DFT results

r2SCAN meta-GGA predicts that tetragonal H2 Na2 Pd1 [No. 139] has a net magnetization of 0.0 Bohr magnetons per atom. GW (G₀W₀@r2SCAN) gives rhombohedral Be2 Mg3 N2 O2 [No. 166] a calculated bandgap energy of 6.3 eV. r2SCAN meta-GGA predicts that MnAg3 [P4/nmm] has an incompressibility of 97 GPa. HSE06 hybrid DFT gives Ba8SrO9 [I4/mmm] a heat of formation of -2.6 eV/atom. DFT (PBEsol) predicts that monoclinic B2 Ir1 La2 Ni1 [No. 4] has a calculated density of 8.62 g/cc, a ΔE vs. competing phases of 58 meV atom⁻¹ and a density of states at the Fermi level of 0.54 per eV per atom. r2SCAN meta-GGA predicts that rhombohedral Al1 Mo3 Nb3 Si1 [No. 146] has an energy width of the hyperbolic regime of 0.00 eV, a metric chroma (C*) of 2, a CIELAB lightness of 80, an a* (+ red, − green) of 2, a CIELAB b* of -1 and a minimum plasma energy over polarizations of 2.41 eV. r2SCAN+rVV10 gives monoclinic Ag1 Li1 Se2 [No. 14] a heat of formation of -0.5 eV/atom. AMSET (on r2SCAN's bands) gives cubic Cu1 Li2 Sb1 [No. 216] (wavelength: 650, thickness: 1000, diameter: 30, bias: 2, gap: HSE06, bands: semilocal) a μ_n (photodiode) of 128.6 cm²/Vs and a photodiode hole mobility μ_h of 438.7 cm²/Vs.